hexagonal Ti$_{3}$V$_{2}$Ge$_{3}$ (#193)
functional: DFT (PBEsol)
theoretical density: 6.54 g cm⁻³
energy relative to the most stable decomposition products: -20 meV/atom
D(E$_{F}$): 0.81 per eV per atom

Nb10C7 (C2/m)
functional: DFT (r2SCAN)
theoretical density: 7.60 g cm⁻³
energy relative to the most stable decomposition products: 48 meV/atom
cohesive energy of the solid: 7.52 eV per atom
D(E$_{F}$): 0.34 per eV per atom

pyrochlore Y$_{2}$Hf$_{2}$O$_{7}$ (#227)
functional: DFT (r2SCAN)
theoretical density: 7.51 g cm⁻³
energy relative to the most stable decomposition products: 34 meV/atom
cohesive energy of the solid: 7.55 eV per atom

zinc-blende InAs
functional: r2SCAN+rVV10
theoretical density: 5.60 g cm⁻³
energy relative to the most stable decomposition products: -274 meV/atom
cohesive energy of the solid: 3.21 eV per atom
measured: density = 5.7 g/cm³, cohesive energy = 3.1 eV per atom (298 K)

hexagonal ZrPtGa (#190)
functional: DFT (r2SCAN)
theoretical density: 11.23 g cm⁻³
energy relative to the most stable decomposition products: -86 meV/atom
cohesive energy of the solid: 5.82 eV per atom
D(E$_{F}$): 0.36 per eV per atom

tetragonal AgCuInGaTe$_{4}$ (#82)
functional: DFT (r2SCAN)
theoretical density: 5.90 g cm⁻³
energy relative to the most stable decomposition products: 6 meV/atom
cohesive energy of the solid: 2.99 eV per atom

NiSi2 (Fm-3m)
functional: DFT (r2SCAN)
theoretical density: 4.89 g cm⁻³
energy relative to the most stable decomposition products: -30 meV/atom
cohesive energy of the solid: 5.01 eV per atom
D(E$_{F}$): 0.27 per eV per atom
measured: density = 4.83 g/cm³

orthorhombic PuGaSb$_{2}$ (#20)
functional: DFT (r2SCAN)
theoretical density: 8.86 g cm⁻³
energy relative to the most stable decomposition products: 41 meV/atom
cohesive energy of the solid: 3.38 eV per atom
D(E$_{F}$): 0.33 per eV per atom

orthorhombic Y$_{3}$CrC$_{3}$ (#63)
functional: DFT (PBEsol)
theoretical density: 5.36 g cm⁻³
energy relative to the most stable decomposition products: 4 meV/atom
D(E$_{F}$): 0.42 per eV per atom

orthorhombic CaYNi (#63)
functional: DFT (r2SCAN)
theoretical density: 3.82 g cm⁻³
energy relative to the most stable decomposition products: 26 meV/atom
cohesive energy of the solid: 3.84 eV per atom
D(E$_{F}$): 0.71 per eV per atom

tetragonal Hf$_{5}$Te$_{4}$ (#87)
functional: DFT (r2SCAN)
theoretical density: 10.69 g cm⁻³
energy relative to the most stable decomposition products: 27 meV/atom
cohesive energy of the solid: 5.26 eV per atom
D(E$_{F}$): 0.58 per eV per atom

BaCdAsF (P4/nmm)
functional: r2SCAN+rVV10
theoretical density: 6.21 g cm⁻³
energy relative to the most stable decomposition products: -31 meV/atom
cohesive energy of the solid: 3.99 eV per atom

rhombohedral Al$_{2}$Hf$_{5}$N$_{3}$ (#166)
functional: DFT (r2SCAN)
theoretical density: 11.09 g cm⁻³
energy relative to the most stable decomposition products: 33 meV/atom
cohesive energy of the solid: 6.65 eV per atom
D(E$_{F}$): 0.34 per eV per atom

hexagonal Co$_{2}$CuGe$_{2}$ (#187)
functional: DFT (r2SCAN)
theoretical density: 8.20 g cm⁻³
energy relative to the most stable decomposition products: 210 meV/atom
cohesive energy of the solid: 4.09 eV per atom
D(E$_{F}$): 0.34 per eV per atom

orthorhombic Nb$_{4}$V$_{2}$Si$_{5}$ (#72)
functional: DFT (r2SCAN)
theoretical density: 6.35 g cm⁻³
energy relative to the most stable decomposition products: -15 meV/atom
cohesive energy of the solid: 5.99 eV per atom
D(E$_{F}$): 0.56 per eV per atom

cubic TcSi (#198)
functional: DFT (r2SCAN)
theoretical density: 7.84 g cm⁻³
energy relative to the most stable decomposition products: -17 meV/atom
cohesive energy of the solid: 5.99 eV per atom
D(E$_{F}$): 0.68 per eV per atom
measured: density = 7.848 g/cm³ (X-ray)

β-berlinite (AlPO$_{4}$)
functional: DFT (r2SCAN)
theoretical density: 2.37 g cm⁻³
energy relative to the most stable decomposition products: 14 meV/atom
cohesive energy of the solid: 5.90 eV per atom
measured: AlPO4 (berlinite, P3121): density = 2.56 g/cm³

HfGeO4 (I41/a)
functional: DFT (r2SCAN)
theoretical density: 8.44 g cm⁻³
energy relative to the most stable decomposition products: -18 meV/atom
cohesive energy of the solid: 6.43 eV per atom

CsCl-type MnNi
functional: DFT (r2SCAN)
theoretical density: 7.57 g cm⁻³
energy relative to the most stable decomposition products: -65 meV/atom
cohesive energy of the solid: 4.23 eV per atom
D(E$_{F}$): 0.51 per eV per atom

rhombohedral MgNi$_{2}$SbO$_{6}$ (#146)
functional: r2SCAN+rVV10
theoretical density: 5.88 g cm⁻³
energy relative to the most stable decomposition products: 24 meV/atom
cohesive energy of the solid: 4.88 eV per atom

cubic Zr$_{4}$MoZn$_{3}$ (#229)
functional: DFT (r2SCAN)
theoretical density: 7.38 g cm⁻³
energy relative to the most stable decomposition products: 32 meV/atom
cohesive energy of the solid: 4.34 eV per atom
D(E$_{F}$): 1.06 per eV per atom

trigonal SrZnO$_{2}$ (#152)
functional: DFT (r2SCAN)
theoretical density: 5.06 g cm⁻³
energy relative to the most stable decomposition products: 27 meV/atom
cohesive energy of the solid: 4.53 eV per atom

tetragonal SrAu$_{2}$Al$_{2}$ (#139)
functional: DFT (r2SCAN)
theoretical density: 8.29 g cm⁻³
energy relative to the most stable decomposition products: -18 meV/atom
cohesive energy of the solid: 3.87 eV per atom
D(E$_{F}$): 0.49 per eV per atom

8H-ZnS
functional: DFT (r2SCAN)
theoretical density: 4.13 g cm⁻³
energy relative to the most stable decomposition products: -599 meV/atom
cohesive energy of the solid: 3.19 eV per atom
measured: ZnS (phase not stated): cohesive energy = 615.51 kJ/mol, or 3.1897 eV per atom (atomisation enthalpy at 298 K); ZnS (α, P63mc): density = 3.98 g/cm³ (300 K)